DFT results

transition-state theory on r2SCAN+rVV10 predicts that the reaction O-H* + GaCl3 → O-GaCl2* + HCl on amorphous SiO2 with 4.1 OH per nm² (1.45 nm² cell, gas at 10 Pa) (remark: not checked against measurements; one patch of a glass that a learned potential made; the reference surface relaxed to a lower form; the slab has a lower form) has a k_B T² d ln k_des/dT for the gaseous product at 250 °C of 0.33 eV, a log10 of the pre-exponential factor for product desorption in s⁻¹ at 250 °C of 15.5 and a common logarithm of k_des in s⁻¹ for the volatile product at 250 °C of 12.3.

DD-RSH-CAM predicts that a Si-for-O substitution (Si(O)) in monoclinic hafnia (#14) (Wyckoff position 4e, coordinated by 3 Hf and 1 O at an average distance of 2.19 Å) has a (+2/+4) level relative to the valence band maximum of 4.07 eV, a (+2/+4) level's depth below the conduction band minimum of 2.71 eV, a (0/+2) level relative to the valence band maximum of 5.08 eV, a (0/+2) level's depth below the conduction band minimum of 1.70 eV, a (-2/0) level relative to the valence band maximum of 5.45 eV and a (-2/0) level's depth below the conduction band minimum of 1.33 eV.

HSE06 on r2SCAN geometries gives an O atom (bonded to 2 In and 1 Ga at 1.83 to 2.06 Å) in glassy InGaZnO4 (undefected host, quenched structure no. 5) (remark: such values missed their lab check; a learned potential made the glass) a C_Q (e²qQ/h) of ¹⁷O of 5.69 MHz.

r2SCAN + T-matrix and Boltzmann transport gives a Mo-for-C substitution (Mo(C)) in 4H-silicon carbide (4H, 1×10²⁰ cm⁻³ of neutral Mo_C(h), relaxed off-center, Mo_i–V_C-like) (remark: this method missed its lab check) a 300 K lattice thermal conductivity k_⊥c of 141 W m-1 K-1 and a κ_L ∥ c at 300 K of 128 W m-1 K-1.

detailed balance with unit sticking on r2SCAN+rVV10//rev-vdW-DF2 gives Hacac* on Ru(10-11) (Hacac: acetylacetone (enol)) (remark: the same calculation in rev-vdW-DF2 missed its lab check on binding energies) a common logarithm of the desorption rate coefficient k_des in s⁻¹ at 200 °C of -7.3, a common logarithm of the desorption rate coefficient k_des in s⁻¹ at 300 °C of -2.6 and a common logarithm of the desorption rate coefficient k_des in s⁻¹ at 400 °C of 0.7.

ωB97X-D3(BJ) predicts that gaseous W(OH)3⁺ (singlet, cation of: trihydroxotungsten) has a zero-point vibrational energy of 1.063 eV, a lowest harmonic vibrational frequency of 130 cm-1 and a highest harmonic vibrational frequency of 3876 cm-1.

PBEsol ΔSCF on r2SCAN+rVV10 geometries gives a C atom (in C3H7Si; bonded to 2 H and 2 C) of reacted Si(nPr)Cl3 (split into C3H7Si (on Mo) and 3 × Cl (on Mo)) on bare Mo(110) (coverage 0.89 per nm²) (remark: its lab check passed, but had no case like this; other products may be lower; a charge-transfer final state, so the main line may lie higher) a BE(C 1s) relative to the Fermi edge with single-line experimental calibration of 284.74 eV.

ωB97M-V//ωB97X-D3(BJ) gives gaseous Co(allyl)(CO) (name: (allyl)(carbonyl)cobalt) (remark: not checked against measurements) a vertical electron affinity of 0.49 eV and an adiabatic electron affinity (AEA) of 0.98 eV.

rev-vdW-DF2 predicts that CH2C(O)CHC(CH)O adsorbed on Rh(111) with a precoverage of 6.0 CO nm⁻² (surface cell area 1.01 nm²) has a d_min(C–Rh), adsorbate C to surface Rh of 2.04 angstrom, a d_min(O–Rh), adsorbate O to surface Rh of 2.05 angstrom, a maximum C-C bond length within the adsorbate of 1.51 angstrom and a longest C-O bond length in the adsorbate of 1.31 angstrom.

r2SCAN+rVV10//rev-vdW-DF2 predicts that HCOO(ads) → HCO(ads) + O(ads) on the W(110) surface (remark: the same calculation in rev-vdW-DF2 missed its lab check; the saddle has no imaginary mode on a rigid slab; the saddle is mainly another motion than the bond's breaking) has an activation barrier relative to the adsorbed reactant of 0.24 eV.

rev-vdW-DF2//r2SCAN+rVV10 predicts that the S adatom on the clean buckled-dimer Si(100)-p(2×2) surface (surface concentration 0.85E14 cm-2) (remark: the same calculation in r2SCAN+rVV10 missed its lab check) has an E_ads (negative for stable adsorption) of -4.81 eV.

hybrid DFT (HSE06) gives Ta on Al's site in α-Al2O3 (R-3c) (in its lowest form at each charge) (remark: not checked against measurements) a defect relaxation volume for q = 0 of 10.7 Å3.

ωB97M-V//r2SCAN+rVV10 predicts that the reaction N-H* + SiMe2(C2H4CF3)(NMe2) → N-SiMe2(C2H4CF3)* + HNMe2 (SiMe2(C2H4CF3)(NMe2) = (dimethylamino)dimethyl(3,3,3-trifluoropropyl)silane) on amorphous Si3N4 with 4.3 NH2 and 4.3 NH per nm² (1.16 nm² cell) (remark: r2SCAN+rVV10 missed its lab check on barriers; its edge-sharing tetrahedra may be unusually reactive; one patch of a glass that a learned potential made; the slab has a lower form) has a barrier height measured from the adsorbed state of 1.40 eV and a transition-state level, with the zero of energy at the separated reactants of 0.44 eV.

r2SCAN molecular dynamics predicts that the recoil ejection of MoO from the surface of monolayer of MoS2, then modified (S replaced by O: 2.9 per nm²) (kick along the outward normal to the group MoO as a whole with ligands that it shared with its neighbours, which has 4 Mo-S, 1 Mo-O and 2 O-Mo bonds to the surface and whose Mo lies 1.66 Å below the highest atom, 1.40 nm² cell at 0 K, one trajectory after a recoil of 19.29 eV) has a strongest force attracting the MoO species back towards the surface of 12.25 eV/Å, an outward z-displacement of MoO at the point of maximum force of 0.690 angstrom, a MoO2 desorption angle, measured from the normal as it comes clear of 27 deg, a parallel kinetic energy E_∥ of MoO2 on clearing the surface of 0.29 eV, a rotation-vibration kinetic energy of the MoO2 fragment as it breaks free of the surface of 1.27 eV and a lattice kinetic energy as the departing MoO2 clears the slab of 1.93 eV.